Simulation summary

formula & system & functional & remark & result \\
\hline
RuCl2(CO)3* → RuCl(CO)3* + Cl* on Ru(0001) precovered with 13.8 Al/nm² & periodic surface cell of 1.02 square nanometres & RPBE//rev-vdW-DF2 & - & transition-state level on the energy profile, with the gas-phase reactant as zero -1.80 eV; coverage-induced shift of the transition-state energy from its clean-surface value, both relative to the gas phase 0.88 eV \\
bond-breaking step HCHO* → HCO* + hydrogen adatom on molybdenum (110) with a preadsorbed CH2CHCHCH2 density of 1.8 nm⁻² & periodic surface cell of 1.12 square nanometres & optB88-vdW//rev-vdW-DF2 & the same calculation in rev-vdW-DF2 missed its lab check on clean surfaces' barriers; the layer has a lower arrangement that the search missed; any barrier to entering the layer is left out & transition-state level on the energy profile, with the gas-phase reactant as zero -1.99 eV \\